First-principles data

MnScTiO4 (C2/m, No. 12) was studied in r2SCAN+U, where its crystallographic density Dx equals 4.20 g/cm3 and its energy above the convex hull of competing phases equals 21 meV/atom.